Relaxed structures from a DFT study of these cases:
- RuO4 adsorbed on a full inhibitor layer of hexanethiol (bound by HexSH → C6H13S* + ½ H2; 5.6 per nm²) on bare TiN(100)
- the reaction [C6H12S]H* + RuO4 → [C6H12S]ORuO2(OH)* at a full inhibitor layer of hexanethiol (bound by HexSH → C6H13S* + ½ H2; 5.6 per nm²) on bare TiN(100)
- the reaction RuO4 → RuO3* + O* at a full inhibitor layer of hexanethiol (bound by HexSH → C6H13S* + ½ H2; 5.6 per nm²) on bare TiN(100)
- RuO4 adsorbed on a full inhibitor layer of hexanethiol (bound by HexSH → C6H13S* + ½ H2; 5.6 per nm²), less one molecule per cell, on bare TiN(100)
- the reaction [C6H13S]* + RuO4 → [C6H13S]ORuO3* at a full inhibitor layer of hexanethiol (bound by HexSH → C6H13S* + ½ H2; 5.6 per nm²), less one molecule per cell, on bare TiN(100)

They can include metastable forms and reference structures, such as a clean host or a free molecule. Learned potentials proposed many of the starting structures, and made any amorphous part.

A slab (C54H117N80O4RuS9Ti80), relaxed in r2SCAN+rVV10 with the first 80 atoms held:
345
Lattice="13.3585 0 0 0 13.3585 0 0 0 30" pbc="T T F"
N 0 0 6
N 6.679 0 6
Ti 4.676 0.668 6
Ti 11.355 0.668 6
N 2.672 1.336 6
N 9.351 1.336 6
Ti 0.668 2.004 6
Ti 7.347 2.004 6
N 5.343 2.672 6
N 12.023 2.672 6
Ti 3.34 3.34 6
Ti 10.019 3.34 6
N 1.336 4.008 6
N 8.015 4.008 6
Ti 6.011 4.676 6
Ti 12.691 4.676 6
N 4.008 5.343 6
N 10.687 5.343 6
Ti 2.004 6.011 6
Ti 8.683 6.011 6
N 0 6.679 6
N 6.679 6.679 6
Ti 4.676 7.347 6
Ti 11.355 7.347 6
N 2.672 8.015 6
N 9.351 8.015 6
Ti 0.668 8.683 6
Ti 7.347 8.683 6
N 5.343 9.351 6
N 12.023 9.351 6
Ti 3.34 10.019 6
Ti 10.019 10.019 6
N 1.336 10.687 6
N 8.015 10.687 6
Ti 6.011 11.355 6
Ti 12.691 11.355 6
N 4.008 12.023 6
N 10.687 12.023 6
Ti 2.004 12.691 6
Ti 8.683 12.691 6
Ti 0 0 8.112
Ti 6.679 0 8.112
N 4.676 0.668 8.112
N 11.355 0.668 8.112
Ti 2.672 1.336 8.112
Ti 9.351 1.336 8.112
N 0.668 2.004 8.112
N 7.347 2.004 8.112
Ti 5.343 2.672 8.112
Ti 12.023 2.672 8.112
N 3.34 3.34 8.112
N 10.019 3.34 8.112
Ti 1.336 4.008 8.112
Ti 8.015 4.008 8.112
N 6.011 4.676 8.112
N 12.691 4.676 8.112
Ti 4.008 5.343 8.112
Ti 10.687 5.343 8.112
N 2.004 6.011 8.112
N 8.683 6.011 8.112
Ti 0 6.679 8.112
Ti 6.679 6.679 8.112
N 4.676 7.347 8.112
N 11.355 7.347 8.112
Ti 2.672 8.015 8.112
Ti 9.351 8.015 8.112
N 0.668 8.683 8.112
N 7.347 8.683 8.112
Ti 5.343 9.351 8.112
Ti 12.023 9.351 8.112
N 3.34 10.019 8.112
N 10.019 10.019 8.112
Ti 1.336 10.687 8.112
Ti 8.015 10.687 8.112
N 6.011 11.355 8.112
N 12.691 11.355 8.112
Ti 4.008 12.023 8.112
Ti 10.687 12.023 8.112
N 2.004 12.691 8.112
N 8.683 12.691 8.112
Ti 4.678 0.654 10.206
Ti 11.339 0.662 10.233
Ti 0.682 2.013 10.221
Ti 7.352 1.984 10.218
N 5.34 2.675 10.243
Ti 10.034 3.346 10.218
Ti 3.317 3.355 10.241
Ti 6.017 4.702 10.213
Ti 12.693 4.673 10.238
Ti 2.029 6.049 10.243
Ti 8.666 6.007 10.223
N 6.671 6.684 10.249
Ti 11.373 7.36 10.223
N 2.675 8.024 10.241
Ti 0.682 8.676 10.241
Ti 7.324 8.678 10.235
N 5.341 9.342 10.238
Ti 3.347 9.993 10.25
Ti 10.001 10.008 10.238
Ti 5.986 11.33 10.24
Ti 12.7 11.358 10.221
Ti 1.988 12.688 10.232
Ti 8.689 12.69 10.222
N 13.35 0.014 10.266
N 2.676 1.337 10.267
N 9.348 1.341 10.26
N 12.029 2.666 10.264
N 1.335 4.027 10.28
N 8.017 3.994 10.259
N 4.012 5.344 10.269
N 10.684 5.354 10.263
N 0.007 6.677 10.265
Ti 4.665 7.358 10.28
N 9.347 8.008 10.273
N 12.024 9.361 10.276
N 1.339 10.683 10.258
N 8.004 10.687 10.271
N 3.992 12.024 10.274
N 10.687 12.011 10.267
N 6.679 13.338 10.268
N 4.732 0.685 12.23
Ti 5.345 2.659 12.23
N 2.05 6.05 12.236
N 11.419 7.389 12.248
N 3.367 10.041 12.248
N 11.284 0.639 12.289
N 0.73 2.048 12.256
N 7.283 1.957 12.27
N 10.078 3.369 12.257
N 6.036 4.644 12.278
N 12.616 4.644 12.285
N 8.63 5.959 12.259
N 4.668 7.327 12.318
N 0.633 8.651 12.342
N 7.383 8.703 12.317
N 9.944 9.981 12.3
N 5.933 11.341 12.277
N 12.742 11.399 12.253
N 1.939 12.688 12.287
N 8.738 12.72 12.257
Ti 13.35 0.044 12.373
Ti 2.688 1.351 12.384
Ti 9.333 1.358 12.372
Ti 12.031 2.659 12.37
N 3.322 3.325 12.374
Ti 1.311 4.041 12.395
Ti 8.025 3.965 12.351
Ti 4.009 5.304 12.402
Ti 10.684 5.365 12.368
Ti 0.011 6.67 12.376
Ti 9.367 8.001 12.372
Ti 11.998 9.379 12.389
Ti 1.308 10.701 12.4
Ti 8.009 10.701 12.378
Ti 10.694 12.008 12.371
Ti 3.977 12.083 12.377
Ti 6.703 13.322 12.378
Ti 6.733 6.651 12.525
Ti 5.345 9.379 12.664
Ti 2.641 8.076 12.835
O 6.589 6.737 14.288
O 5.221 9.119 14.354
S 3.6 0.296 14.542
S 12.921 1.488 14.511
S 8.881 2.757 14.496
S 0.805 5.504 14.507
S 10.283 6.773 14.479
O 3.031 7.457 14.456
S 11.59 10.819 14.503
S 7.594 12.088 14.524
S 2.085 10.117 14.575
S 4.613 4.815 14.906
Ru 4.838 7.159 14.926
H 6.656 1.974 15.063
H 8.251 5.651 15.125
H 10.738 0.687 15.177
H 11.977 4.7 15.2
H 9.45 9.959 15.237
H 5.388 11.344 15.172
H 1.43 12.89 15.249
H 2.464 3.857 15.48
C 7.598 2.106 15.612
H 0.31 8.844 15.597
C 11.691 0.851 15.692
C 12.933 4.899 15.697
C 9.106 6.059 15.663
C 10.418 10.139 15.718
C 6.35 11.424 15.682
C 2.384 13.063 15.756
H 7.925 1.11 15.92
C 0.987 9.635 15.938
H 6.651 10.404 15.935
C 3.387 4.059 16.026
H 10.819 9.168 16.02
H 12.052 13.234 16.024
H 13.311 3.942 16.067
H 9.624 5.22 16.136
H 2.755 12.088 16.081
H 8.133 7.899 16.179
H 0.373 10.505 16.191
H 3.841 3.098 16.287
H 12.306 6.813 16.443
H 11.108 2.751 16.507
H 6.971 3.966 16.481
O 4.968 7.429 16.602
H 9.834 12.012 16.591
H 5.836 13.269 16.641
H 1.724 1.547 16.663
C 8.656 7.082 16.691
C 7.408 3.02 16.812
C 12.77 5.901 16.836
C 11.52 1.803 16.867
H 2.288 8.221 16.912
C 10.27 11.062 16.919
C 6.221 12.285 16.925
C 2.189 0.602 16.963
H 2.614 5.813 16.979
C 1.838 9.196 17.121
H 8.389 3.258 17.239
H 0.403 6.188 17.204
H 9.535 7.52 17.178
H 2.681 9.889 17.233
H 12.506 2.028 17.292
C 3.13 4.891 17.269
H 6.854 6.058 17.251
H 11.265 11.29 17.322
H 3.163 0.846 17.407
H 7.211 12.448 17.37
H 9.629 1.021 17.549
H 5.552 2.14 17.479
H 4.307 11.496 17.521
H 0.349 13.002 17.545
H 10.963 5.023 17.623
H 8.415 10.217 17.622
H 4.084 5.203 17.707
C 7.738 6.475 17.743
C 6.537 2.393 17.895
H 1.37 3.786 17.856
C 10.625 1.233 17.961
C 11.94 5.354 17.992
C 9.41 10.452 18.02
C 5.298 11.654 17.964
C 1.324 13.239 17.993
H 6.981 1.441 18.212
H 8.249 5.637 18.235
H 5.668 10.655 18.228
H 1.788 12.27 18.224
H 11.026 0.267 18.291
C 2.319 4.117 18.3
H 6.806 8.329 18.279
H 9.843 9.493 18.331
H 12.425 4.457 18.396
H 0.23 8.447 18.358
C 1.055 9.166 18.427
H 2.859 3.2 18.569
H 0.59 10.148 18.592
H 11.283 7.279 18.699
H 10.059 3.116 18.849
H 5.869 4.228 18.795
C 7.292 7.487 18.788
H 4.768 0.135 18.942
H 8.865 12.325 18.935
H 0.604 1.6 19.072
C 6.361 3.3 19.105
C 11.73 6.364 19.112
C 10.492 2.158 19.165
C 9.271 11.353 19.24
C 5.168 12.51 19.217
C 1.109 0.65 19.286
H 1.439 5.805 19.302
H 5.464 6.49 19.281
H 8.17 7.895 19.303
H 7.35 3.597 19.479
H 12.702 6.664 19.522
H 2.385 7.833 19.475
H 11.493 2.396 19.55
C 2.032 4.92 19.562
C 1.951 8.83 19.612
H 2.801 9.522 19.619
H 6.169 12.701 19.627
H 2.084 0.919 19.715
H 10.268 11.563 19.653
H 9.886 5.524 19.824
C 6.33 6.903 19.812
H 8.655 1.319 19.894
H 4.592 2.341 19.858
H 7.397 10.547 19.912
H 3.29 11.718 19.893
H 12.706 12.925 19.868
H 2.976 5.301 19.974
C 5.572 2.657 20.237
H 0.357 3.742 20.209
C 10.85 5.84 20.239
C 9.649 1.566 20.286
H 6.812 6.061 20.322
H 5.315 8.737 20.343
C 8.388 10.759 20.33
C 4.292 11.897 20.301
C 0.305 13.224 20.314
H 0.835 12.292 20.545
H 10.092 0.616 20.604
H 6.079 1.738 20.555
C 1.299 4.116 20.628
H 8.796 9.789 20.634
H 4.69 10.913 20.572
H 11.307 4.939 20.664
C 5.854 7.923 20.835
H 1.891 3.228 20.879
H 10.156 7.773 20.927
H 0.406 8.19 20.966
C 1.241 8.901 20.956
H 4.85 4.489 21.148
H 0.789 9.894 21.073
H 9.048 3.441 21.201
H 3.766 0.387 21.311
C 10.62 6.87 21.335
H 7.836 12.631 21.281
H 12.856 1.564 21.395
C 5.38 3.577 21.435
H 6.696 8.361 21.378
C 9.508 2.492 21.486
C 4.186 12.765 21.548
C 0.052 0.644 21.598
H 5.179 7.476 21.568
C 8.253 11.657 21.552
H 0.427 5.81 21.664
H 11.563 7.168 21.802
H 10.485 2.72 21.922
H 6.343 3.878 21.856
C 1.013 4.915 21.891
H 2.624 7.628 22.029
H 9.225 11.838 22.017
H 5.17 12.93 21.995
H 0.994 0.927 22.075
H 9.966 6.485 22.121
C 2.176 8.62 22.124
H 2.993 9.346 22.149
H 4.807 3.09 22.227
H 12.834 0.059 22.317
H 8.892 2.042 22.268
H 7.599 11.212 22.305
H 3.548 12.303 22.305
H 1.942 5.242 22.366
H 0.455 4.327 22.621
H 1.656 8.662 23.083

A slab (C54H117N80O4RuS9Ti80), relaxed in r2SCAN+rVV10 with the first 80 atoms held:
345
Lattice="13.3585 0 0 0 13.3585 0 0 0 30" pbc="T T F"
N 0 0 6
N 6.679 0 6
Ti 4.676 0.668 6
Ti 11.355 0.668 6
N 2.672 1.336 6
N 9.351 1.336 6
Ti 0.668 2.004 6
Ti 7.347 2.004 6
N 5.343 2.672 6
N 12.023 2.672 6
Ti 3.34 3.34 6
Ti 10.019 3.34 6
N 1.336 4.008 6
N 8.015 4.008 6
Ti 6.011 4.676 6
Ti 12.691 4.676 6
N 4.008 5.343 6
N 10.687 5.343 6
Ti 2.004 6.011 6
Ti 8.683 6.011 6
N 0 6.679 6
N 6.679 6.679 6
Ti 4.676 7.347 6
Ti 11.355 7.347 6
N 2.672 8.015 6
N 9.351 8.015 6
Ti 0.668 8.683 6
Ti 7.347 8.683 6
N 5.343 9.351 6
N 12.023 9.351 6
Ti 3.34 10.019 6
Ti 10.019 10.019 6
N 1.336 10.687 6
N 8.015 10.687 6
Ti 6.011 11.355 6
Ti 12.691 11.355 6
N 4.008 12.023 6
N 10.687 12.023 6
Ti 2.004 12.691 6
Ti 8.683 12.691 6
Ti 0 0 8.112
Ti 6.679 0 8.112
N 4.676 0.668 8.112
N 11.355 0.668 8.112
Ti 2.672 1.336 8.112
Ti 9.351 1.336 8.112
N 0.668 2.004 8.112
N 7.347 2.004 8.112
Ti 5.343 2.672 8.112
Ti 12.023 2.672 8.112
N 3.34 3.34 8.112
N 10.019 3.34 8.112
Ti 1.336 4.008 8.112
Ti 8.015 4.008 8.112
N 6.011 4.676 8.112
N 12.691 4.676 8.112
Ti 4.008 5.343 8.112
Ti 10.687 5.343 8.112
N 2.004 6.011 8.112
N 8.683 6.011 8.112
Ti 0 6.679 8.112
Ti 6.679 6.679 8.112
N 4.676 7.347 8.112
N 11.355 7.347 8.112
Ti 2.672 8.015 8.112
Ti 9.351 8.015 8.112
N 0.668 8.683 8.112
N 7.347 8.683 8.112
Ti 5.343 9.351 8.112
Ti 12.023 9.351 8.112
N 3.34 10.019 8.112
N 10.019 10.019 8.112
Ti 1.336 10.687 8.112
Ti 8.015 10.687 8.112
N 6.011 11.355 8.112
N 12.691 11.355 8.112
Ti 4.008 12.023 8.112
Ti 10.687 12.023 8.112
N 2.004 12.691 8.112
N 8.683 12.691 8.112
Ti 4.682 0.681 10.221
Ti 11.341 0.658 10.237
Ti 0.68 2.011 10.224
Ti 7.337 1.988 10.232
Ti 3.327 3.345 10.24
Ti 10.034 3.34 10.222
Ti 6.02 4.659 10.208
Ti 12.678 4.672 10.239
Ti 2.021 6.022 10.229
Ti 8.69 5.995 10.217
N 6.676 6.683 10.237
Ti 4.65 7.337 10.229
Ti 11.36 7.36 10.239
Ti 0.664 8.672 10.243
Ti 7.369 8.695 10.235
N 5.344 9.349 10.241
Ti 3.329 10.034 10.212
Ti 10.004 10.01 10.236
Ti 5.998 11.37 10.222
Ti 12.703 11.355 10.23
Ti 1.986 12.687 10.236
Ti 8.695 12.684 10.233
N 13.351 0.009 10.268
N 2.675 1.331 10.269
N 9.345 1.339 10.268
N 5.337 2.677 10.265
N 12.029 2.661 10.27
N 1.331 4.021 10.269
N 8.023 3.989 10.26
N 4.016 5.337 10.271
N 10.687 5.352 10.268
N 0.004 6.671 10.275
N 2.668 8.026 10.273
N 9.352 8.006 10.268
N 12.018 9.357 10.274
N 1.334 10.678 10.272
N 8.005 10.692 10.27
N 3.997 12.039 10.262
N 10.691 12.009 10.274
N 6.684 13.351 10.267
N 4.736 0.702 12.249
N 6.079 4.695 12.23
N 8.617 5.961 12.244
Ti 6.679 6.684 12.221
Ti 5.344 9.349 12.228
N 3.39 10.061 12.239
N 11.284 0.63 12.292
N 0.73 2.041 12.256
N 7.279 1.97 12.29
N 3.275 3.315 12.303
N 10.079 3.367 12.255
N 12.62 4.643 12.289
N 2.084 6.052 12.261
N 11.414 7.372 12.295
N 0.609 8.654 12.313
N 9.937 9.979 12.288
N 5.931 11.335 12.264
N 12.751 11.385 12.262
N 1.933 12.661 12.293
N 8.741 12.718 12.271
Ti 13.353 0.018 12.379
Ti 2.686 1.327 12.377
Ti 9.344 1.353 12.382
Ti 5.338 2.702 12.378
Ti 12.037 2.654 12.373
Ti 1.335 4.034 12.379
Ti 8.036 3.968 12.361
Ti 4.035 5.337 12.382
Ti 10.667 5.373 12.372
Ti 0.016 6.662 12.381
N 4.682 7.35 12.4
Ti 2.682 8.039 12.398
Ti 9.344 8.001 12.379
N 7.339 8.681 12.421
Ti 12.021 9.365 12.385
Ti 1.359 10.658 12.386
Ti 7.994 10.692 12.382
Ti 10.699 11.998 12.377
Ti 3.989 12.062 12.371
Ti 6.691 13.332 12.371
S 3.584 0.125 14.497
S 12.943 1.412 14.501
S 8.939 2.752 14.511
S 4.958 4.142 14.498
S 0.899 5.428 14.497
S 10.047 6.78 14.513
S 2.331 9.427 14.543
S 11.604 10.74 14.511
S 7.551 12.053 14.499
H 7.949 5.605 14.74
H 12.068 4.557 14.983
H 5.339 11.221 15.043
H 7.38 8.001 15.147
H 9.413 9.932 15.105
H 10.776 0.569 15.163
H 6.758 1.925 15.156
H 2.775 3.355 15.158
H 0.19 8.567 15.238
H 1.397 12.698 15.164
C 8.565 6.224 15.406
C 12.96 4.774 15.583
C 6.279 11.346 15.595
C 11.731 0.73 15.676
C 7.711 2.079 15.676
C 3.722 3.529 15.681
C 10.351 10.076 15.652
C 2.355 12.841 15.676
C 1.139 8.757 15.753
H 6.629 10.355 15.892
H 8.074 1.095 15.984
H 4.079 2.559 16.036
H 13.317 3.82 15.976
C 7.759 7.38 15.972
H 10.697 9.089 15.969
H 2.707 11.855 15.987
H 12.105 13.108 15.979
H 1.532 7.793 16.084
H 8.903 5.562 16.207
H 5.955 6.236 16.289
H 12.317 6.702 16.256
H 3.186 5.465 16.438
H 1.783 1.368 16.532
H 11.119 2.593 16.54
H 7.097 3.944 16.549
H 5.325 8.605 16.486
H 9.775 11.962 16.502
H 5.674 13.199 16.489
H 8.42 8.028 16.556
H 0.545 10.654 16.566
C 12.621 5.748 16.697
C 3.538 4.505 16.833
C 10.154 10.994 16.846
C 6.083 12.236 16.815
C 2.21 0.417 16.869
C 11.562 1.651 16.875
C 7.537 2.997 16.878
H 10.718 4.781 16.934
C 6.6 6.921 16.851
C 0.937 9.699 16.932
H 3.206 0.642 17.268
H 12.551 1.894 17.283
H 8.525 3.232 17.293
H 4.509 4.693 17.305
H 0.152 5.946 17.303
C 5.791 8.112 17.349
H 11.126 11.18 17.316
H 7.065 12.447 17.254
H 1.597 3.769 17.401
H 1.907 9.905 17.401
H 8.218 10.244 17.426
H 12.386 8.877 17.506
H 4.189 11.424 17.481
H 9.708 0.808 17.59
H 5.679 2.141 17.564
C 11.495 5.216 17.576
H 0.347 12.964 17.595
H 7.003 6.352 17.697
H 10.469 7.084 17.822
H 6.491 8.838 17.781
C 2.563 3.98 17.878
C 9.203 10.404 17.881
C 5.19 11.619 17.885
C 10.709 1.038 17.979
C 6.671 2.379 17.969
H 4.029 7.048 17.983
C 13.347 9.119 17.978
C 1.353 13.181 17.98
H 11.868 4.392 18.194
H 9.565 9.412 18.182
H 5.592 10.642 18.171
H 11.142 0.077 18.282
H 7.105 1.421 18.282
H 2.926 3.017 18.257
H 1.771 12.215 18.285
C 4.717 7.799 18.384
H 0.397 8.172 18.351
C 10.868 6.282 18.461
H 4.113 8.697 18.551
H 9.033 5.195 18.719
H 1.989 5.901 18.685
H 12.685 10.999 18.807
H 8.614 12.243 18.834
H 4.616 0.086 18.884
H 0.807 1.691 18.906
H 10.096 2.881 18.906
H 6.075 4.24 18.872
C 2.352 4.931 19.048
H 11.638 6.748 19.086
C 9.054 11.279 19.118
C 5.09 12.488 19.132
C 1.244 0.729 19.2
C 10.583 1.943 19.198
C 6.52 3.286 19.184
C 13.109 10.051 19.161
C 9.755 5.735 19.345
H 11.586 2.219 19.548
H 3.316 5.137 19.529
H 8.552 7.532 19.468
H 10.049 11.512 19.512
H 6.104 12.739 19.469
H 2.254 0.96 19.567
H 7.514 3.531 19.579
H 0.436 4.12 19.584
H 5.867 6.417 19.62
H 0.711 10.307 19.621
C 5.281 7.334 19.719
H 11.239 9.165 19.732
H 7.227 10.383 19.815
H 4.691 2.405 19.892
H 3.325 11.559 19.941
H 8.815 1.013 19.989
H 10.178 4.99 20.029
H 12.782 13.238 19.955
C 1.381 4.377 20.082
C 9.033 6.813 20.137
H 5.935 8.095 20.154
C 12.184 9.447 20.212
C 8.215 10.64 20.217
C 0.427 0.117 20.33
C 9.808 1.31 20.346
C 5.676 2.673 20.294
C 4.335 11.825 20.275
H 4.482 7.141 20.436
O 2.215 8.385 20.37
H 1.78 3.435 20.474
H 8.677 9.692 20.512
H 4.827 10.877 20.53
H 10.308 0.382 20.649
H 6.135 1.73 20.613
H 12.624 8.51 20.578
H 0.874 12.52 20.623
H 8.256 6.394 20.78
H 9.732 7.365 20.772
H 0.679 6.274 20.866
H 11.482 11.321 21.057
H 5.003 4.524 21.206
C 1.112 5.338 21.229
H 7.602 12.488 21.179
H 3.729 0.283 21.294
H 13.207 1.974 21.3
H 9.116 3.14 21.286
C 11.902 10.369 21.392
C 8.057 11.529 21.443
C 9.663 2.23 21.549
C 5.506 3.596 21.492
C 4.25 12.705 21.514
C 0.315 1.018 21.551
H 2.037 5.592 21.752
H 10.641 2.532 21.933
H 6.476 3.866 21.919
H 12.815 10.597 21.944
H 9.027 11.741 21.898
H 5.248 12.962 21.88
H 1.302 1.234 21.97
H 0.426 4.912 21.963
Ru 2.328 8.992 21.958
O 1.818 10.616 21.971
H 11.191 9.917 22.087
H 7.426 11.058 22.198
H 13.078 0.548 22.336
H 4.916 3.125 22.28
H 3.712 12.206 22.32
H 9.122 1.743 22.362
O 3.941 8.9 22.479
O 1.324 8.08 22.974
